Crystal, Space group, System, Theory, Remark, Result
Sr2MgMoO6 (strontium magnesium molybdate), No. 87, +2.4% uniaxial strain along [100], r2SCAN+D3(BJ), -, energy difference ΔE with respect to the unstrained lattice 4.594 meV atom⁻¹; longitudinal stress in uniaxial tension (+) or compression (−) 4.980 GPa
WMoS4, P-6m2, +0.5% biaxial strain in the (0001) plane, LDA, doubtful: it includes the strain energy of another functional's geometry, energy difference ΔE with respect to the unstrained lattice 3.441 meV atom⁻¹
SnPb3S2Se2, No. 47, -3% uniaxial strain along [100], revPBE, -, energy difference ΔE with respect to the unstrained lattice 4.761 meV atom⁻¹; longitudinal stress in uniaxial tension (+) or compression (−) -1.748 GPa
RbC8 (rubidium graphite), No. 70, "-2.25% uniaxial strain along [010], other dimensions held", PET-OMAD-S (machine-learned potential), -, energy difference ΔE with respect to the unstrained lattice 12.77 meV atom⁻¹; longitudinal stress in uniaxial tension (+) or compression (−) -13.82 GPa
Zn2BaAs2, No. 62, +3% uniaxial strain along [100], PET-OMAD-S+D3(BJ) (machine-learned potential), -, energy difference ΔE with respect to the unstrained lattice 3.004 meV atom⁻¹; longitudinal stress in uniaxial tension (+) or compression (−) 1.598 GPa
Al5P2As3, No. 119, +2% uniaxial strain along [100], PBEsol, -, energy difference ΔE with respect to the unstrained lattice 2.916 meV atom⁻¹; longitudinal stress in uniaxial tension (+) or compression (−) 2.148 GPa
In4PAs3, No. 215, -0.8% uniaxial strain along [111], MS2, -, energy difference ΔE with respect to the unstrained lattice 0.552 meV atom⁻¹; longitudinal stress in uniaxial tension (+) or compression (−) -0.769 GPa
CoRu5Mo2, No. 38, -1% biaxial strain in the (010) plane, MACE-MPA-0 (machine-learned potential), -, energy difference ΔE with respect to the unstrained lattice 4.994 meV atom⁻¹; half-trace of the in-plane stress tensor (compression negative) -5.785 GPa
MoWS2Se2, No. 187, +3% biaxial strain in the (0001) plane, PBE+D3(BJ), -, energy difference ΔE with respect to the unstrained lattice 25.06 meV atom⁻¹; half-trace of the in-plane stress tensor (compression negative) 6.975 GPa
CuFeLi2O4, No. 119, "-1.5% uniaxial strain along [001], other dimensions held", PET-OMat-S (machine-learned potential), -, energy difference ΔE with respect to the unstrained lattice 1.175 meV atom⁻¹; longitudinal stress in uniaxial tension (+) or compression (−) -2.829 GPa
GeBi2Se2Te2, -, "nanosheet, +1% uniaxial strain in its plane, at right angles to a shortest lattice vector", PET-OMAD-S (machine-learned potential), -, "energy difference ΔE with respect to the unstrained lattice 0.390 meV atom⁻¹; in-plane uniaxial stress (+ tensile, − compressive) 0.569 N/m"
spinel magnesium scandium sulfide, -, +1.5% biaxial strain in the (001) plane, PET-OMat-S (machine-learned potential), -, energy difference ΔE with respect to the unstrained lattice 2.033 meV atom⁻¹; half-trace of the in-plane stress tensor (compression negative) 0.983 GPa
CuPt-ordered InGaSb2, R3m, -2% biaxial strain in the (0001) plane, LDA, -, energy difference ΔE with respect to the unstrained lattice 8.369 meV atom⁻¹; half-trace of the in-plane stress tensor (compression negative) -2.255 GPa
Al2InAs3, No. 21, "+1.6% uniaxial strain along [010], other dimensions held", PBEsol, -, energy difference ΔE with respect to the unstrained lattice 1.773 meV atom⁻¹; longitudinal stress in uniaxial tension (+) or compression (−) 1.548 GPa
Ga8P3NAs4, No. 160, -0.75% biaxial strain in the (0001) plane, r2SCAN+D4, -, energy difference ΔE with respect to the unstrained lattice 1.422 meV atom⁻¹; half-trace of the in-plane stress tensor (compression negative) -1.542 GPa
TaNbCN, Cm, -1.2% uniaxial strain along [010], MACE-MPA-0 (machine-learned potential), -, energy difference ΔE with respect to the unstrained lattice 2.280 meV atom⁻¹; longitudinal stress in uniaxial tension (+) or compression (−) -5.504 GPa
Ti2NaCAs, No. 99, -3.6% uniaxial strain along [100], PBEsol, -, energy difference ΔE with respect to the unstrained lattice 8.142 meV atom⁻¹; longitudinal stress in uniaxial tension (+) or compression (−) -3.390 GPa
GaInO3, No. 148, "+1.6% uniaxial strain along [0001], other dimensions held", SevenNet-0 (machine-learned potential), -, energy difference ΔE with respect to the unstrained lattice 2.211 meV atom⁻¹; longitudinal stress in uniaxial tension (+) or compression (−) 3.801 GPa
MgSn5O6, No. 99, -0.8% biaxial strain in the (001) plane, PET-OMat-S+D3(BJ) (machine-learned potential), -, energy difference ΔE with respect to the unstrained lattice 1.116 meV atom⁻¹; half-trace of the in-plane stress tensor (compression negative) -1.333 GPa
NbHf6C4N3, No. 160, -1% biaxial strain in the (11-20) plane, PET-OMAD-S (machine-learned potential), -, energy difference ΔE with respect to the unstrained lattice 3.701 meV atom⁻¹; half-trace of the in-plane stress tensor (compression negative) -5.114 GPa
niggliite (SnPt), -, -3% uniaxial strain along [11-20], MACE-MPA-0 (machine-learned potential), -, energy difference ΔE with respect to the unstrained lattice 4.254 meV atom⁻¹; longitudinal stress in uniaxial tension (+) or compression (−) -2.062 GPa
In2Zn3S6, No. 156, +2.4% biaxial strain in the (0001) plane, PBE+D3(BJ), -, energy difference ΔE with respect to the unstrained lattice 8.301 meV atom⁻¹; half-trace of the in-plane stress tensor (compression negative) 2.470 GPa
ZnHgS2, No. 186, +2.4% uniaxial strain along [11-20], MACE-MPA-0+D3(BJ) (machine-learned potential), -, energy difference ΔE with respect to the unstrained lattice 2.123 meV atom⁻¹; longitudinal stress in uniaxial tension (+) or compression (−) 1.249 GPa
Sn3TiMg2O10, No. 8, +2.25% biaxial strain in the (001) plane, MACE-MPA-0 (machine-learned potential), -, energy difference ΔE with respect to the unstrained lattice 11.61 meV atom⁻¹; half-trace of the in-plane stress tensor (compression negative) 6.093 GPa
Ge2BiSb3Te8, No. 6, +2% biaxial strain in the (001) plane, rev-vdW-DF2, -, energy difference ΔE with respect to the unstrained lattice 5.115 meV atom⁻¹; half-trace of the in-plane stress tensor (compression negative) 1.291 GPa
GeSiO4, No. 9, +0.8% biaxial strain in the (001) plane, revPBE, -, energy difference ΔE with respect to the unstrained lattice 0.479 meV atom⁻¹; half-trace of the in-plane stress tensor (compression negative) 0.607 GPa
GaAlP2, P-4m2, +2% biaxial strain in the (001) plane, PBE, -, energy difference ΔE with respect to the unstrained lattice 6.456 meV atom⁻¹; half-trace of the in-plane stress tensor (compression negative) 2.464 GPa
ZnSnO3 (zinc metastannate), No. 161, "+3% biaxial strain in the (0001) plane, other dimensions held", PET-OMAD-S (machine-learned potential), -, energy difference ΔE with respect to the unstrained lattice 26.28 meV atom⁻¹; half-trace of the in-plane stress tensor (compression negative) 11.65 GPa
Eu2STe, No. 123, +1% uniaxial strain along [001], MACE-MPA-0 (machine-learned potential), -, energy difference ΔE with respect to the unstrained lattice 0.906 meV atom⁻¹; longitudinal stress in uniaxial tension (+) or compression (−) 0.933 GPa
AuCoFeCu, No. 25, -1.6% biaxial strain in the (001) plane, EAM (force field), -, energy difference ΔE with respect to the unstrained lattice 1.499 meV atom⁻¹; half-trace of the in-plane stress tensor (compression negative) -1.063 GPa
SnSi4Ge5, R3m, -1% biaxial strain in the (0001) plane, MACE-MPA-0 (machine-learned potential), -, energy difference ΔE with respect to the unstrained lattice 1.995 meV atom⁻¹; half-trace of the in-plane stress tensor (compression negative) -1.401 GPa
Cu2Mg, No. 139, "+3% uniaxial strain along [100], other dimensions held", PET-MAD-S 1.6 (machine-learned potential), -, energy difference ΔE with respect to the unstrained lattice 3.496 meV atom⁻¹; longitudinal stress in uniaxial tension (+) or compression (−) 2.654 GPa